Simulation summary

SiC (silicon carbide) (F4̄3m), C-site B at the C core of the 90° Lomer dislocation, Burgers vector 1/2⟨110⟩, line along ⟨110⟩, glide plane (001), core structure: 5/7 ring, one defect per 12.3 Å of line by HSE06 on r²SCAN geometries (remark: the same calculation in r2SCAN missed its lab check in Si; the crystal between the cell's cores is strongly sheared) -> defect–dislocation interaction energy, attraction counted as positive, Fermi energy 0.34 eV above the valence band edge 1.98 eV, defect–dislocation interaction energy, attraction counted as positive, Fermi energy 2.18 eV above the valence band edge 1.04 eV
Nb (Im-3m), Sb on Nb's site at the 1/2⟨111⟩ screw dislocation, Burgers vector 1/2⟨111⟩, line along ⟨111⟩, one defect per 8.5 Å of line by r²SCAN on PBEsol geometries (remark: this method missed its lab check in other metals; only the best place tried, as it's hardly bound or is repelled) -> binding energy to the dislocation (positive = attractive) -0.01 eV
GaAs (F-43m), Ge on As's site at the Ga core of the Lomer edge dislocation, Burgers vector 1/2⟨110⟩, line along ⟨110⟩, glide plane (001), core structure: 5/7 ring, one defect per 16.0 Å of line by dielectric-dependent r²SCAN hybrid on r²SCAN geometries (remark: the same calculation in r2SCAN missed its lab check in Si; may be much too strong, as the cell's other dislocations add to the shear; includes the potential of a charged line, which depends on the cell; the crystal between the cell's cores is strongly sheared) -> dislocation binding energy of the defect with charge -1, positive if attractive 0.27 eV
W (tungsten) (Im3̄m), interstitial carbon atom at the 71° 1/2⟨111⟩ dislocation (mixed character), Burgers vector 1/2⟨111⟩, line along ⟨111⟩, glide plane (110), one defect per 8.2 Å of line by DFT (PBEsol) (remark: the same calculation in r2SCAN missed its lab check) -> binding energy to the dislocation (positive = attractive) 1.95 eV
Ge (Fd-3m), P on Ge's site at the 90° Shockley partial, Burgers vector 1/6⟨112⟩, line along ⟨110⟩, glide plane (111), core structure: glide set, with the single-period reconstruction, one defect per 16.1 Å of line by HSE06 on r²SCAN geometries (remark: the same calculation in r2SCAN missed its lab check in Si; an electronic state is unsure) -> defect–dislocation interaction energy, attraction counted as positive, Fermi energy 0.04 eV above the valence band edge 0.40 eV, defect–dislocation interaction energy, attraction counted as positive, Fermi energy 0.61 eV above the valence band edge 0.89 eV
Si (silicon) (Fd3̄m), substitutional Zn on the Si site at the interstitial-type Frank partial dislocation, Burgers vector 1/3⟨111⟩, line along ⟨110⟩, fault plane (111), core structure: 5/7 ring, with every atom fourfold, one defect per 15.4 Å of line by DFT (r2SCAN) (remark: this method missed its lab check) -> binding energy to the dislocation (positive = attractive) for a mid-gap Fermi level, charge state 0 at the core and -1 in the bulk 1.87 eV, dislocation binding energy of the defect with charge 0, positive if attractive 2.09 eV
Rh (rhodium) (Fm3̄m), Re_Rh at the 1/2⟨110⟩ edge dislocation, Burgers vector 1/2⟨110⟩, line along ⟨112⟩, glide plane (111), one defect per 9.3 Å of line by r²SCAN on PBEsol geometries (remark: this method missed its lab check in other metals) -> binding energy to the dislocation (positive = attractive) 0.15 eV
GaSb (gallium antimonide) (F4̄3m), oxygen interstitial at the Sb-core 30-degree Shockley partial, Burgers vector 1/6⟨112⟩, line along ⟨110⟩, glide plane (111), core structure: glide set, with its core atoms paired along the line, one defect per 17.3 Å of line by DFT (r2SCAN) (remark: this method missed its lab check in Si) -> dislocation binding energy of the defect with charge 0, positive if attractive 0.61 eV